Calculated properties

When MoRu3 (P-6m2) is calculated with LDA (VWN), the average DOS within approximately ±0.2 eV of the Fermi level is 0.947 states/eV per atom and the average Fermi velocity is 4.704 10⁵ m/s. We ran DFT (r2SCAN) on TaHfCN (P3m1) and found that its average DOS within approximately ±0.2 eV of the Fermi level is 0.178 states/eV per atom, its average Fermi velocity is 4.924 10⁵ m/s, its direction-averaged Drude plasma frequency is 3.561 eV, its basal-plane Drude plasma energy ħω_p is 2.975 eV, its Drude plasma frequency for light polarized along c is 4.510 eV and its bulk resistivity × MFP, directional mean is 23.00 10⁻¹⁶ Ω m².